Calculated properties

Task: estimate the WC result for MgGa2Se4 [I-4].
Answer: orientationally averaged effective hole mass (harmonic average) 0.422 m_0

Q: What does rSCAN give for BeHgCdS3 [Imm2]?
A: The orientationally averaged effective hole mass (harmonic average) is 0.363 m_0.

Q: What does DFT-r2SCAN give for MgSn2S3 [I4/mmm]?
A: The orientationally averaged effective hole mass (harmonic average) is 0.183 m_0.

Q: What does SCAN give for Al2B2P3Sb [R3m]?
A: The orientationally averaged effective hole mass (harmonic average) is 0.298 m_0.

Task: estimate the HSE06+D3(BJ) result for CuC2N3 [Cmcm] (remark: doubtful).
Answer: orientationally averaged effective hole mass (harmonic average) 1.001 m_0

Q: What does DFT (LDA) give for GaAl4P5 [I-4]?
A: The orientationally averaged effective hole mass (harmonic average) is 0.313 m_0.

Q: What does DFT-PBEsol give for CsClF [I4/mmm] (remark: doubtful)?
A: The orientationally averaged effective hole mass (harmonic average) is 4.386 m_0.

Q: What does r²SCAN+D3(BJ)-ATM give for Bi3ScS3Te3 [Pm]?
A: The orientationally averaged effective hole mass (harmonic average) is 0.307 m_0.